Relaxed structures from a DFT study of Al on Ga's site next to interstitial Li in Ga2O3 (C2/m); on the Ga site with 6 O at 1.94 to 2.07 Å

They can include metastable forms, forms that only their symmetry keeps from distorting, and reference structures, such as a clean host or a free molecule. Many lattices were held, and may come from another functional. Learned potentials proposed many of the starting structures, and made any amorphous part.

A supercell with the defect (1 Al, 67 Ga, 1 Li and 102 O atoms, charge +1), relaxed in r2SCAN:
171
Lattice="-3.3507 -4.5598 -11.2842 -1.3888 -12.1593 5.641 -10.8679 6.0797 -5.6454" pbc="T T T"
Ga -13.468 -1.497 -15.253
Ga -13.542 1.526 -15.261
O -13.045 -4.561 -13.48
O -13.039 -1.507 -13.474
O -13.044 1.534 -13.492
Ga -10.167 -3.043 -12.954
Ga -10.187 -0.006 -12.963
O -9.177 -1.517 -12.665
O -9.178 -4.567 -12.646
Ga -13.382 -6.088 -12.334
Ga -13.368 -3.035 -12.319
Ga -13.378 0.02 -12.318
O -11.526 -6.072 -11.643
O -5.394 -4.574 -11.633
O -11.499 -3.037 -11.639
O -11.506 0.007 -11.641
O -13.592 -7.603 -10.927
O -7.436 -6.113 -10.897
O -13.568 -4.557 -10.927
O -7.443 -3.042 -10.93
O -13.562 -1.512 -10.919
Ga -11.745 -10.658 -10.248
Ga -11.745 -7.583 -10.237
Ga -5.556 -6.085 -10.222
Ga -11.683 -4.558 -10.231
Ga -5.571 -3.041 -10.232
Ga -11.676 -1.516 -10.238
Ga -11.675 1.528 -10.248
O -9.846 -7.54 -9.965
O -3.653 -6.09 -9.898
O -9.774 -4.559 -9.903
O -9.769 -1.516 -9.916
O -9.766 1.527 -9.924
Ga -9.003 -9.113 -9.715
Ga -8.787 -6.077 -9.602
Ga -8.779 -3.038 -9.623
Ga -8.776 0.004 -9.624
O -12.07 -12.181 -9.09
O -12.017 -9.118 -9.081
O -12.062 -6.07 -9.068
O -5.921 -4.572 -9.069
O -12.035 -3.035 -9.078
O -5.918 -1.514 -9.082
O -12.035 0.006 -9.087
O -12.049 3.042 -9.09
O -5.84 -7.654 -9.047
Li -6.887 -9.112 -8.633
O -8.314 -12.134 -7.856
O -8.477 -9.055 -7.892
O -8.3 -3.06 -7.85
O -8.307 -0.01 -7.852
O -8.35 -6.157 -7.825
Ga -11.563 -9.107 -7.301
Ga -11.564 -6.091 -7.3
Ga -5.444 -4.536 -7.297
Ga -11.567 -3.051 -7.303
Ga -5.441 -1.506 -7.307
Ga -11.545 -0.017 -7.327
Ga -11.551 3.038 -7.333
Ga -5.34 -10.671 -7.248
Ga -5.356 -7.559 -7.241
O -4.416 -12.205 -7.002
O -10.588 -10.643 -7.025
O -4.409 -9.112 -6.984
O -10.543 -7.596 -6.998
O -4.416 -6.033 -6.993
O -10.57 -4.569 -7.013
O -4.446 -3.026 -7.011
O -10.565 -1.533 -7.01
O -10.573 1.513 -7.013
O -10.576 4.556 -7.012
Ga -8.663 -13.673 -6.698
Ga -8.698 -10.631 -6.686
Al -8.705 -7.588 -6.667
Ga -8.665 -4.585 -6.703
Ga -2.538 -3.03 -6.684
Ga -8.655 -1.536 -6.691
Ga -8.657 1.513 -6.699
O -6.781 -10.602 -6.052
O -6.823 -7.624 -6.08
O -6.785 -13.668 -6.003
O -12.905 -9.109 -6.005
O -12.908 -6.079 -6.002
O -6.788 -4.582 -6.006
O -6.77 -1.532 -5.999
O -6.769 1.517 -6.013
O -8.83 -12.139 -5.295
O -8.842 -9.064 -5.345
O -8.84 -6.15 -5.32
O -2.699 -4.553 -5.272
O -8.831 -3.054 -5.291
O -2.709 -1.516 -5.285
O -8.812 -0.013 -5.297
O -8.823 3.036 -5.305
Ga -6.954 -12.155 -4.601
Ga -6.94 -9.108 -4.63
Ga -13.079 -7.593 -4.604
Ga -6.952 -6.083 -4.613
Ga -6.948 -3.043 -4.596
Ga -6.932 -0.008 -4.603
Ga -6.94 3.029 -4.615
O -5.057 -15.194 -4.271
O -5.048 -12.138 -4.288
O -5.034 -9.109 -4.278
O -11.174 -7.601 -4.27
O -5.039 -6.087 -4.277
O -11.162 -4.563 -4.277
O -5.039 -3.053 -4.26
O -11.16 -1.51 -4.261
O -5.029 -0.011 -4.268
O -11.08 1.523 -4.275
Ga -4.068 -13.668 -3.98
Ga -4.035 -10.629 -3.976
Ga -10.157 -9.111 -4.003
Ga -4.028 -7.597 -3.963
Ga -10.166 -6.087 -3.996
Ga -4.038 -4.569 -3.962
Ga -10.167 -3.043 -3.986
Ga -4.038 -1.533 -3.97
Ga -10.118 -0.016 -3.975
O -7.309 -10.621 -3.466
O -7.294 -7.601 -3.462
O -7.32 -4.571 -3.454
O -7.3 -1.524 -3.435
O -7.298 1.512 -3.444
O -3.58 -13.672 -2.211
O -3.569 -10.632 -2.204
O -9.698 -9.128 -2.226
O -3.569 -7.589 -2.186
O -9.7 -6.084 -2.219
O -3.587 -4.566 -2.169
O -9.691 -3.047 -2.211
O -3.577 -1.534 -2.188
O -3.564 1.521 -2.206
Ga -6.827 -10.626 -1.686
Ga -6.837 -7.596 -1.678
Ga -6.864 -4.563 -1.679
Ga -6.83 -1.524 -1.659
O -5.834 -12.145 -1.386
O -5.831 -9.108 -1.377
O -5.849 -6.071 -1.366
O -11.969 -4.573 -1.374
O -5.848 -3.056 -1.368
Ga -10.054 -7.609 -1.069
Ga -10.064 -4.566 -1.058
Ga -3.926 -12.154 -1.049
Ga -3.922 -9.12 -1.043
Ga -3.948 -6.083 -1.02
Ga -3.949 -3.044 -1.023
Ga -3.92 -0.001 -1.047
O -8.179 -7.607 -0.378
O -2.019 -6.073 -0.359
O -8.186 -4.566 -0.36
O -2.024 -3.053 -0.364
O -2.035 -9.108 -0.349
O -4.089 -10.629 0.355
O -4.081 -7.572 0.378
O -10.247 -6.083 0.352
O -4.105 -4.563 0.46
Ga -2.031 -4.56 0.894
Ga -2.202 -10.638 1.044
Ga -2.197 -7.598 1.061
O -6.491 -6.133 1.342
O -6.425 -9.131 1.365
Ga -5.425 -10.649 1.659
Ga -5.441 -7.612 1.659
O -2.57 -12.155 2.205
O -2.559 -9.11 2.208
O -2.496 -6.023 2.239
Ga -2.1 -12.17 3.979
Ga -2.098 -9.141 3.983
